Simulation summary

[hybrid DFT (HSE06)] HfZrO4 [Cmmm], interstitial Cr (remark: a lower state may be missing; a further charge may be stable; this method missed its lab check): most positive stable charge state = 4 e, lowest stable charge state q = 0.00 e